Simulation summary

In0.3125Al0.5Ga0.1875As0.0625P0.9375/GaAs heterojunction on GaAs(001) | HSE06+SOC | electron barrier from the first layer into the second: -0.141 eV
Fe6RhIr in No. 123 | DFT-r2SCAN | field gradient Vzz (Ir): 4.14 ×10²¹ V/m² | field gradient's asymmetry (Ir): 0.00 | quadrupole coupling size (Ir): 81.7 MHz | highest NQR line (Ir): 40.9 MHz
low-temperature monoclinic barium bismuth oxide in No. 14, interstitial H atom, in the growth regime where the defect forms most readily | r2SCAN with HSE06 band edges (remark: further charges may be stable) | formation energy with Fermi level at valence band top (charge +1): 0.30 eV
MnAl2Se3S in No. 1 | DFT-r2SCAN | rms displacement at 298 K (Mn, a): 0.113 Å | rms displacement at 298 K (Mn, b): 0.111 Å | rms displacement at 298 K (Mn, c): 0.123 Å | rms displacement at 298 K (Al, a): 0.104 Å | rms displacement at 298 K (Al, b): 0.104 Å | rms displacement at 298 K (Al, c): 0.101 Å
CaVO3 in No. 15 | r2SCAN+U | field gradient's asymmetry (Ca): 0.63 | field gradient's asymmetry (V): 0.68
R-niobia in No. 12, substitutional W impurity at the Nb site | r2SCAN with HSE06 band edges (remark: further charges may be stable) | transition level above valence band (+1/0): 3.19 eV | transition level below conduction band (+1/0): 0.54 eV
SrGaAlTe4 in No. 125 | HSE06+SOC | undoped Seebeck coefficient with scattering by density of states (600 K): -1059 μV/K
AgAlSnSe4 in No. 82 | r2SCAN+rVV10 | rms displacement at 298 K (Se, c): 0.123 Å | rms displacement at 298 K (Se, perpendicular to c): 0.122 Å
FeAs4 in No. 12 | HSE06+SOC | undoped conductivity over relaxation time (best conducting, 300 K): 1.1e-05 ×10¹⁸ per Ω m s | undoped conductivity over relaxation time (best conducting, 600 K): 0.023 ×10¹⁸ per Ω m s | undoped conductivity over relaxation time (best conducting, 900 K): 0.40 ×10¹⁸ per Ω m s | undoped conductivity over relaxation time (second, 300 K): 2.3e-06 ×10¹⁸ per Ω m s | undoped conductivity over relaxation time (second, 600 K): 0.0045 ×10¹⁸ per Ω m s | undoped conductivity over relaxation time (second, 900 K): 0.076 ×10¹⁸ per Ω m s
Ba2Sr3In2 in No. 12 | DFT-r2SCAN | field gradient Vzz (Ba): 3.68 ×10²¹ V/m² | field gradient's asymmetry (Ba): 0.18 | quadrupole coupling size (Ba): 21.0 MHz | highest NQR line (Ba): 10.6 MHz | field gradient Vzz (In): -8.18 ×10²¹ V/m² | field gradient's asymmetry (In): 0.92
AuIrS2 in No. 166, Mössbauer hyperfine parameters of 193Ir | DFT-r2SCAN | quadrupole splitting (Ir): 2.24 mm/s | field gradient Vzz (Ir): 14.5 ×10²¹ V/m² | field gradient's asymmetry (Ir): 0.00
K3Sc2NpSe6 in C2/m | r2SCAN+rVV10 | nearest neighbours (Sc–Se): 2.76 Å | nearest neighbours (Np–Se): 2.91 Å | nearest neighbours (K–Se): 3.17 Å
perovskite yttrium orthoscandate, substitutional Cl impurity at the O site, Wyckoff position 4c at (0.44, 0.25, 0.63), growth conditions giving the defect its lowest formation energy | r2SCAN with HSE06 band edges (remark: further charges may be stable) | formation energy with Fermi level in mid gap: 0.70 eV
Ni3Ir in Pmm2 | r2SCAN+SOC | magnetic anisotropy constant: 0.47 MJ/m³ | magnetic anisotropy energy: 0.034 meV per magnetic atom
VRh3In2 in No. 123 | r2SCAN+SOC | orbital moments (spins along b, V): 0.004 μB
K2Cr2UTe6 in No. 12 | r2SCAN+rVV10 | electrons per atom (filled shells, K 3p): 6.0 | band centre from the valence band top (filled shells, K 3p): -14.50 eV | electrons per atom (filled shells, Cr 3d): 4.8 | band centre from the valence band top (filled shells, Cr 3d): -2.10 eV | electrons per atom (filled shells, U 6d): 2.4 | electrons per atom (filled shells, U 5f): 3.0